First-principles data

RhAl4F15 (R-3) by DFT-r2SCAN → formation energy -3.44 eV per atom
Gd8RhTa7O32 (C2) by DFT-r2SCAN → formation energy -3.31 eV per atom